* GeS2 glass, reaction S-S + CH3OH → S-OCH3 + H-S of one molecule with one S-S bond, at one 2.06 Å bond picked for a low product, with the attacked S bonded to 1 S and 1 Ge, and the leaving S to 1 S and 1 Ge at an angle of 95° to the bond: r²SCAN+rVV10 (remark: not checked against measurements; a learned potential made the glass) pre-reaction complex (PRC) formation energy from the free gas molecule and the empty glass host -0.44 eV
* La2Si2O7 glass, reaction Si-O + H2 → Si-H + H-O of one molecule with one Si-O bond, one site chosen for a low-lying TS, bond length 1.59 Å, attacked Si neighbors: 4 O, leaving O neighbors: 1 Si + 2 La, angles to the bond: 94°, 114°: rev-vdW-DF2 on r²SCAN+rVV10 geometries (remark: not checked against measurements; a learned potential made the glass; the search is unsure in glasses with a metal) pre-reaction complex (PRC) formation energy from the free gas molecule and the empty glass host -0.03 eV
* WO3 glass, reaction W-O + NH3 → W-NH2 + H-O of one molecule with one W-O bond, single site chosen for a low-energy product: bond length 1.83 Å, W under attack with 6 O neighbors, departing O with 2 W neighbors and a bond angle of 112°: r²SCAN+rVV10 (remark: not checked against measurements; a learned potential made the glass; other bonds change too; its cells are open ones, with large voids; the search is unsure in glasses with a metal) pre-reaction complex (PRC) formation energy from the free gas molecule and the empty glass host -1.57 eV
* amorphous SiOₓ with x = 1.5 (modelled as Si44O66), reaction Si-O + H2 → Si-H + H-O of one molecule with one Si-O bond, at one 1.6 Å bond picked as typical, with the attacked Si bonded to 4 O, and the leaving O to 2 Si at an angle of 156° to the bond: r²SCAN+rVV10 (remark: not checked against measurements; the glass is a bond-switching model) pre-reaction complex (PRC) formation energy from the free gas molecule and the empty glass host 0.20 eV
* organosilicate glass (SiCOH) with CH2 as a quarter of its bridges (modelled as Si32C16O48H32), reaction Si-C + H2S → Si-SH + H-C of one molecule with one Si-C bond, at one 1.9 Å bond picked for a low product, with the attacked Si bonded to 1 O and 3 C, and the leaving C to 2 H and 2 Si at angles of 108°, 109° and 117° to the bond: PBE0-D3(BJ) on r²SCAN+rVV10 geometries (remark: not checked against measurements; the glass is a bond-switching model) pre-reaction complex (PRC) formation energy from the free gas molecule and the empty glass host -0.18 eV
* ZrSiO4 glass, reaction Si-O + H2 → Si-H + H-O of one molecule with one Si-O bond, for a representative 1.65 Å bond between the Si under attack (bound to 4 O) and the leaving-group O (bound to 1 Si and 2 Zr, at 98° and 139° to the bond): PBE0-D3(BJ) on r²SCAN+rVV10 geometries (remark: not checked against measurements; a learned potential made the glass; the search is unsure in glasses with a metal) pre-reaction complex (PRC) formation energy from the free gas molecule and the empty glass host 0.06 eV